Within MACE-MPA-0 (machine-learned potential), Ge$_{2}$Ru$_{3}$SiTa$_{3}$ (P-6) is found to have a bulk modulus B$_{0}$ of 227 GPa.